DFT results

Formula & Space group & Case & Method & Remark & E_surf [J m⁻²] \\
\hline
HfRuSi & Pnma & (100) surface, 12.7 Å film & DFT-r2SCAN & - & 2.8 \\
CdInSbS & R3m & (11-20) surface, 4.4 Å film & PBEsol+D3(BJ) & doubtful: it includes the strain energy of another functional's geometry & 0.5 \\
Al5AgNi4(1 0 1) slab & No. 123 & 11.3-Å-thick slab & optB86b-vdW & doubtful: it includes the strain energy of another functional's geometry & 2.2 \\
Cr2Pd6Ni & Fmmm & (010) surface, 11.1 Å film & DFT-PBEsol & not the ground state & 1.6 \\